Formula; Symmetry; Case; Functional; Remark; Result
clean rhodium (111) surface; -; ordered monolayer of the phosphonic acid C10H6F17O3P (R-PO(OH)2 → RPO3* + H2, R = 1H,1H,2H,2H-perfluorodecyl), 2.68 molecules per nm², 1 per cell; optB88-vdW on rev-vdW-DF2 geometries; "not checked against measurements; noisy by about 0.05 eV"; work function of the bare surface 5.46 eV
bixbyite In2O3; Ia-3; interstitial N, net spin 2 μB at charge +1 and 1 μB at charge 0; HISS; such values missed their lab check; vertical excitation energy from the defect level to the CBM, initial charge state 0 2.13 eV